First-principles data

harmonic transition-state theory on RPBE//rev-vdW-DF2 predicts that the reaction Ru(Me-amd)(CO)* → Ru(Me-amd)* + CO* on Ru(10-15) (Me-amd: N,N'-dimethylacetamidinate) has a log10(kf/s⁻¹) at 200 °C of 11.6, a log10(kf/s⁻¹) at 300 °C of 11.8, a log10(kf/s⁻¹) at 400 °C of 12.0 and a log10 of the site-normalized backward rate constant in s⁻¹ at unit coverages, 300 °C of 13.1. harmonic transition-state theory on r2SCAN+rVV10//rev-vdW-DF2 predicts that the reaction CH3C(CH)CH* → CH3CCH* + CH* on Mo(110) (remark: the same calculation in rev-vdW-DF2 missed its lab check on barriers) has a log10(kf/s⁻¹) at 200 °C of 10.6, a log10(kf/s⁻¹) at 300 °C of 11.0, a log10(kf/s⁻¹) at 400 °C of 11.3 and a log10 of the site-normalized backward rate constant in s⁻¹ at unit coverages, 300 °C of -0.9. harmonic transition-state theory on optB88-vdW//rev-vdW-DF2 gives the reaction CH3NH2* → CH3* + NH2* on Al/Co-terminated CoAl(110) (remark: the same calculation in rev-vdW-DF2 missed its lab check on barriers) a log10(kf/s⁻¹) at 200 °C of -7.4, a log10(kf/s⁻¹) at 300 °C of -3.8, a log10(kf/s⁻¹) at 400 °C of -1.2, a log10 of the site-normalized backward rate constant in s⁻¹ at unit coverages, 300 °C of -7.9 and a reactive sticking coefficient at 300 °C (log10) of -11.7. harmonic transition-state theory on RPBE//rev-vdW-DF2 gives CH₂CHCHC(a) → CHCHCHC(a) + H(a) on the Si-terminated (111) face of TiSi₂, Strukturbericht C54 (remark: the surface itself rearranges) a log10(kf/s⁻¹) at 200 °C of 4.5, a log10(kf/s⁻¹) at 300 °C of 6.0, a log10(kf/s⁻¹) at 400 °C of 7.2 and a log10 of the site-normalized backward rate constant in s⁻¹ at unit coverages, 300 °C of 7.7. harmonic transition-state theory on optB88-vdW//rev-vdW-DF2 predicts that the elementary step cyclo[C(CH)CHCHCHCH]* + O* -> cyclo[C(C)CHCHCHCH]* + OH* on the Rh(111) surface (remark: the same calculation in rev-vdW-DF2 missed its lab check on barriers) has a common logarithm of the rate constant of the forward reaction in s⁻¹ per site, at 200 °C and unit coverages of -0.6, a common logarithm of the rate constant of the forward reaction in s⁻¹ per site, at 300 °C and unit coverages of 1.8, a common logarithm of the rate constant of the forward reaction in s⁻¹ per site, at 400 °C and unit coverages of 3.6 and a log10 of the site-normalized backward rate constant in s⁻¹ at unit coverages, 300 °C of 4.3. harmonic transition-state theory on r2SCAN+rVV10//rev-vdW-DF2 gives O₃* dissociation to O₂* + O* at the (111) surface of iridium (remark: the same calculation in rev-vdW-DF2 missed its lab check on barriers; it probably has a faster way to split; no saddle, as the path falls straight to the products) a log10(kf/s⁻¹) at 200 °C of 12.9, a log10(kf/s⁻¹) at 300 °C of 12.8, a log10(kf/s⁻¹) at 400 °C of 12.8, a log10 of the site-normalized backward rate constant in s⁻¹ at unit coverages, 300 °C of -6.7 and a reactive sticking coefficient at 300 °C (log10) of 0.0. harmonic transition-state theory on RPBE//rev-vdW-DF2 gives the surface reaction Si₃H₈_ads + Br_ads → SiH₃SiH₂SiH₂_ads + HBr_ads on Si-terminated tetragonal MoSi₂(112) a common logarithm of the rate constant of the forward reaction in s⁻¹ per site, at 200 °C and unit coverages of -3.4, a common logarithm of the rate constant of the forward reaction in s⁻¹ per site, at 300 °C and unit coverages of -0.7, a common logarithm of the rate constant of the forward reaction in s⁻¹ per site, at 400 °C and unit coverages of 1.2 and a log10 of the site-normalized backward rate constant in s⁻¹ at unit coverages, 300 °C of 4.9. harmonic transition-state theory on rev-vdW-DF2 predicts that the reaction Al(CH3CH(CH2)CH3)I2* → AlI2* + CH3CH(CH2)CH3* on Al-terminated θ-CuAl2(001) (remark: this method missed its lab check on barriers) has a log10(kf/s⁻¹) at 200 °C of 3.8, a log10(kf/s⁻¹) at 300 °C of 5.3, a log10(kf/s⁻¹) at 400 °C of 6.4, a log10 of the site-normalized backward rate constant in s⁻¹ at unit coverages, 300 °C of 6.5 and a reactive sticking coefficient at 300 °C (log10) of 0.0. harmonic transition-state theory on optB88-vdW//rev-vdW-DF2 predicts that the conversion of Ta(CH₃O)₃(NH)* to Ta(CH₃OH)(CH₃O)₂N* on N-terminated ε-TaN(101̄1) (remark: the same calculation in rev-vdW-DF2 missed its lab check on barriers) has a log10(kf/s⁻¹) at 200 °C of 1.1, a log10(kf/s⁻¹) at 300 °C of 3.3, a log10(kf/s⁻¹) at 400 °C of 4.9 and a log10 of the reverse rate constant in s⁻¹ at 300 °C of 9.6. harmonic transition-state theory on r2SCAN+rVV10//rev-vdW-DF2 gives the Al(CH₃)₂Cl + ScCl₃ → Al(CH₃)₂Cl₂ + ScCl₂ reaction with all species adsorbed on Al/Sc-terminated Al₃Sc(111) (remark: the same calculation in rev-vdW-DF2 missed its lab check on barriers; only an estimate, as no saddle converged) a common logarithm of the rate constant of the forward reaction in s⁻¹ per site, at 200 °C and unit coverages of -0.1, a common logarithm of the rate constant of the forward reaction in s⁻¹ per site, at 300 °C and unit coverages of 2.1, a common logarithm of the rate constant of the forward reaction in s⁻¹ per site, at 400 °C and unit coverages of 3.7 and a log10 of the site-normalized backward rate constant in s⁻¹ at unit coverages, 300 °C of 11.1. harmonic transition-state theory on RPBE//rev-vdW-DF2 predicts that CH₃C(C)C(CH)CH₃(a) → CH₃C(C)C(C)CH₃(a) + H(a) on the (110) face of CsCl-prototype RuSi terminated by both Ru and Si has a log10(kf/s⁻¹) at 200 °C of 9.8, a log10(kf/s⁻¹) at 300 °C of 10.4, a log10(kf/s⁻¹) at 400 °C of 10.9 and a log10 of the site-normalized backward rate constant in s⁻¹ at unit coverages, 300 °C of 9.5. harmonic transition-state theory on r2SCAN+rVV10//rev-vdW-DF2 gives the reaction Ta((CH3)3CN)(N(CH3)2)2* → Ta((CH3)3CN)(N(CH3)2)* + N(CH3)2* on Al-terminated Al3Ta(110) (remark: the same calculation in rev-vdW-DF2 missed its lab check on barriers) a log10(kf/s⁻¹) at 200 °C of 5.5, a log10(kf/s⁻¹) at 300 °C of 6.8, a log10(kf/s⁻¹) at 400 °C of 7.8 and a log10 of the site-normalized backward rate constant in s⁻¹ at unit coverages, 300 °C of 3.5.